First-principles data

## RuF4* → RuF3* + F* on Ru(0001)
optB88-vdW//rev-vdW-DF2 results
remark: the same calculation in rev-vdW-DF2 missed its lab check
activation barrier relative to the adsorbed reactant: 0.25 eV

## SiH3OH* fragmentation step giving SiH3* + OH* on an Mo(111) slab
RPBE//rev-vdW-DF2 results
remark: it probably has a faster way to split; only an estimate, as no saddle converged
activation barrier relative to the adsorbed reactant: 0.13 eV
transition-state energy relative to the gas-phase reactant: -0.95 eV

## dissociation of H from adsorbed SiHOC(CF3)(CHC(CF3)(O)), leaving SiOC(CF3)(CHC(CF3)(O))* with H* also adsorbed, at Rh(111)
rev-vdW-DF2 results
remark: this method missed its lab check
activation barrier relative to the adsorbed reactant: 0.16 eV